Calculated properties

| Formula | Symmetry | Case | Method | Remark | Average DOS within approximately ±0.4 eV of the Fermi level [states/eV per atom] |
|---|---|---|---|---|---|
| BaPd2PSb | I4/mmm | neutral Ba vacancy, 30-atom cell | BLYP | - | 0.461 |
| HfNb11 | C2/m | - | r2SCAN | - | 1.366 |
| Y2Pt | Pnma | (001) surface, 13.1 Å film | r2SCAN+D3(BJ)-ATM | - | 0.921 |
| Nb2TiSiC4 | P3m1, trigonal | bismuth replacing niobium (site 2 of 2), 1 of 8 replaced | HSE06 | - | 0.335 |
| Pt3In | C2/m, monoclinic | - | HSE06 | - | 0.444 |
| Hf3VC4 | Pm-3m, cubic | neutral missing carbon atom (next to 6 Hf), 32-atom host supercell | BEEF-vdW | - | 0.418 |
| SrCuBi | P-6m2, hexagonal | tellurium replacing bismuth, 1 of 8 replaced | HSE06 | - | 0.220 |
| Ba3ZrRu2O9 | P63/mmc, hexagonal | - | HSEsol | doubtful: the cell's symmetry or starting geometry may have kept it from a lower structure | 0.323 |